First-principles data

With r²SCAN with semicore states, we obtain for an O atom (bonded to 1 In and 2 Ga at 1.83 to 2.14 Å) in amorphous phase of In-Ga-Zn-O with 1:3:2 cation stoichiometry (pristine, quenched model 8) (remark: such values missed their lab check; a learned potential made the glass) a ¹⁷O QCC (C_Q) of 5.46 MHz.